First-principles data

Compound  Symmetry  Method  Remark  Formation energy from the elements [eV/atom]
LaPdHg  P-62m  rev-vdW-DF2  doubtful: it includes the strain energy of another functional's geometry  -0.74